Simulation summary

BaBiOsO₆ [No. 149] was studied in r²SCAN, where its magnitude of the Os spin magnetic moment with spin-orbit coupling equals 0.48 μ_B and its total m_s (with SOC) equals 0.92 μB per formula unit. Within r²SCAN+rVV10, BaSrIrCu [No. 160] is found to have a C11 of 80.3 GPa, a C12 of 33.9 GPa, a C13 of 8.1 GPa, a C33 of 32.2 GPa, a C44 of 3.0 GPa and a C14 of 1.2 GPa. Within r²SCAN, Ba₂PdCuSn₄ [No. 38] is found to have a C11 of 102 GPa, a C12 of 29.9 GPa, a C13 of 45.2 GPa, a C22 of 72.0 GPa, a C23 of 39.8 GPa and a C33 of 90.0 GPa. K₄PaNp₃O₁₂ [No. 148] was studied in r²SCAN+U, where its heat of formation equals -3.07 eV atom⁻¹. Ba₂SrSc₂O₆ [No. 139] was studied in r²SCAN, where its in-plane (ab) electron effective mass equals 0.94 m_e. Within r²SCAN+rVV10, Ba2SrSnS4 [Imma] is found to have a heat of formation of -1.92 eV atom⁻¹. Within r²SCAN, Y₂MgPd₂ [No. 71] is found to have an Y 4d partial density of states at the Fermi level per eV per Y atom of 0.91 and a Pd 4d partial density of states at the Fermi level per eV per Pd atom of 0.14. Within r²SCAN, Sr₂Rh₄ZnGe₃ [No. 115] is found to have an imaginary part of the dielectric constant due to interband transitions at 0.5 eV of 70, an imaginary part of the dielectric constant due to interband transitions at 0.75 eV of 48, an imaginary part of the dielectric constant due to interband transitions at 1 eV of 34, an imaginary part of the dielectric constant due to interband transitions at 1.25 eV of 28, an imaginary part of the dielectric constant due to interband transitions at 1.5 eV of 22 and an imaginary part of the dielectric constant due to interband transitions at 2 eV of 17. TaPd3Au2 [Cmmm] was studied in r²SCAN, where its occupation n_5d per Ta atom equals 3.7, its barycentre of the filled part of the Ta 5d band referenced to the Fermi energy equals -3.76 eV, its occupation n_4d per Pd atom equals 9.3, its barycentre of the filled part of the Pd 4d band referenced to the Fermi energy equals -3.58 eV, its occupation n_5d per Au atom equals 9.6 and its barycentre of the filled part of the Au 5d band referenced to the Fermi energy equals -5.12 eV. RbSnVCl6 [P312] was studied in r²SCAN+U+rVV10 shifted to the HSE06 gap, where its calculated absorption edge offset above E_g equals 0.02 eV, its absorption threshold for vertical transitions at α = 10 μm⁻¹ equals 1.88 eV and its limiting efficiency of a 0.5-micrometre-thick solar cell based on the direct absorption spectrum equals 20.1 %. TiTaMoO6 [P-31c] was studied in r²SCAN+U shifted to the HSE06 gap, where its refractive index at 589 nm (E ⊥ c) equals 2.66 and its refractive index for 589 nm light polarised parallel to the c-axis equals 2.48. Ba₂AlGe₃ [No. 25] was studied in r²SCAN, where its shortest Al–Ge bond length equals 2.52 Å, its minimum Ge–Ge interatomic distance equals 2.53 Å and its shortest Ba–Ge bond length equals 3.50 Å. Within r²SCAN+rVV10, (ClO2)NbF6 [Pmmn] is found to have a shortest Cl–O bond length of 1.41 Å and a shortest Nb–F bond length of 1.87 Å. Within r²SCAN, Sr₂Ir₄Ga₃Sn [No. 115] is found to have an occupation n_5d per Ir atom of 8.3, a barycentre of the filled part of the Ir 5d band referenced to the Fermi energy of -2.33 eV, an occupation n_4s per Ga atom of 1.3, a barycentre of the filled part of the Ga 4s band referenced to the Fermi energy of -6.81 eV, an occupation n_4p per Ga atom of 2.3 and a barycentre of the filled part of the Ga 4p band referenced to the Fermi energy of -3.15 eV. Within r²SCAN+rVV10, AsN₄S₄F₅ [No. 11] is found to have an effective electron mass at 8° to the a direction of 1.1 m_e, an electron effective mass along b of 2.7 m_e and an electron effective mass along a direction 8° from the reciprocal axis c* of 6.8 m_e. Within r²SCAN+rVV10 shifted to the HSE06 gap, C₆H₆B₂O₄F₂ [No. 2] is found to have a 589 nm refractive index along an indicatrix axis inclined at 53° to b of 1.51, an index of refraction at 34° to the a-axis for a wavelength of 589 nm of 1.87 and a refractive index n for 589 nm light polarised at 34° to the c axis of 1.95. Within r²SCAN, Cu₂AgZn [No. 63] is found to have a real part of the dielectric constant at a wavelength of 633 nm of -20 and an imaginary part of the relative permittivity at 633 nm of 6.3. Within r²SCAN+rVV10, defect chalcopyrite HgGa₂Te₄ [No. 82] is found to have an avg. Bader vol. (Hg) of 28.8 Å3, an avg. Bader vol. (Ga) of 18.2 Å3 and an avg. Bader vol. (Te) of 39.4 Å3. Within r²SCAN+rVV10, CaIn2Te4 [I422] is found to have an average net Bader charge per Ca atom of 1.53 e, an average net Bader charge per In atom of 0.80 e and an average net Bader charge per Te atom of -0.78 e. La₂PdGa₂ [No. 12] was studied in r²SCAN, where its minimum Ga–Ga interatomic distance equals 2.46 Å, its shortest Pd–Ga bond length equals 2.61 Å, its shortest La–Ga bond length equals 3.12 Å and its shortest La–Pd bond length equals 3.16 Å. Within r²SCAN, CaCl3F12 [R3c] is found to have a resistivity–mean free path product along the worst axis of 231 ×10⁻¹⁶ Ω m² and a spin polarisation of the current of -100 %. Y₃Co₂Ge₇ [No. 65] was studied in r²SCAN, where its imaginary part of the dielectric constant due to interband transitions at 3 eV equals 17 and its imaginary part of the dielectric constant due to interband transitions at 5 eV equals 10. Y4PdPt5 [C2/m] was studied in r²SCAN, where its K_0 equals 127 GPa. RaPb₂S₃ [No. 71] was studied in r²SCAN+rVV10, where its shortest Pb–S bond length equals 2.94 Å and its shortest Ra–S bond length equals 3.10 Å.